First-principles data

isolated Au adatom on Rh(110); transition-state theory on RPBE with PBEsol's prefactor (remark: the same calculation in r2SCAN+rVV10 missed its lab check on barriers); rate per path of hopping in the easiest direction (25 °C): 62000 s⁻¹; rate per path of hopping in the easiest direction (100 °C): 1.9e+06 s⁻¹; rate per path of hopping in the easiest direction (250 °C): 9.7e+07 s⁻¹; rate per path of hopping in the easiest direction (400 °C): 8.5e+08 s⁻¹
isolated Hf adatom on Mo(100); transition-state theory on r2SCAN+rVV10 with PBEsol's prefactor (remark: this method missed its lab check on barriers; probably depends on the cell's size; the slab's magnetism may be an artefact); rate per path of hopping in the easiest direction (25 °C): 0.0036 s⁻¹; rate per path of hopping in the easiest direction (100 °C): 3.4 s⁻¹; rate per path of hopping in the easiest direction (250 °C): 8300 s⁻¹; rate per path of hopping in the easiest direction (400 °C): 630000 s⁻¹
isolated Co adatom on Cu(111) with 25% Au in the top layer; transition-state theory on r2SCAN+rVV10 (remark: not checked against measurements; the added element's arrangement is assumed); rate per path of hopping in the easiest direction (25 °C): 2.1e+07 s⁻¹; rate per path of hopping in the easiest direction (100 °C): 2.1e+08 s⁻¹; rate per path of hopping in the easiest direction (250 °C): 2.9e+09 s⁻¹; rate per path of hopping in the easiest direction (400 °C): 1.2e+10 s⁻¹
isolated Zn adatom on Zr(0001); transition-state theory on PBEsol (remark: the same calculation in r2SCAN+rVV10 missed its lab check on barriers); rate per path of hopping in the easiest direction (25 °C): 2.8e+10 s⁻¹; rate per path of hopping in the easiest direction (100 °C): 6.7e+10 s⁻¹
a single Cu adatom on Ag(100); transition-state theory on r2SCAN+rVV10 (remark: this method missed its lab check on barriers); rate per path of hopping in the easiest direction (25 °C): 2.6 s⁻¹; rate per path of hopping in the easiest direction (100 °C): 730 s⁻¹; rate per path of hopping in the easiest direction (250 °C): 440000 s⁻¹; rate per path of hopping in the easiest direction (400 °C): 1.6e+07 s⁻¹
isolated Pb adatom on Ru(10-10); transition-state theory on RPBE with PBEsol's prefactor (remark: the same calculation in r2SCAN+rVV10 missed its lab check on barriers; the program warned about an electronic state; the slab's magnetism may be an artefact; only a scale, as the barrier is under 3 kT); rate per path of hopping in the easiest direction (400 °C): 9.2e+10 s⁻¹
isolated V adatom on Pd(111); transition-state theory on r2SCAN+rVV10 with PBEsol's prefactor (remark: this method missed its lab check on barriers; functionals disagree on its spin; the slab's magnetism may be an artefact); rate per path of hopping in the easiest direction (25 °C): 4.3e+10 s⁻¹; rate per path of hopping in the easiest direction (100 °C): 1.1e+11 s⁻¹
Cl/MgO(100) (single adatom, bare surface); transition-state theory on r2SCAN+rVV10 (remark: this method missed its lab check on barriers); rate per path of hopping in the easiest direction (25 °C): 4.8e+06 s⁻¹; rate per path of hopping in the easiest direction (100 °C): 6e+07 s⁻¹; rate per path of hopping in the easiest direction (250 °C): 1.1e+09 s⁻¹; rate per path of hopping in the easiest direction (400 °C): 5.3e+09 s⁻¹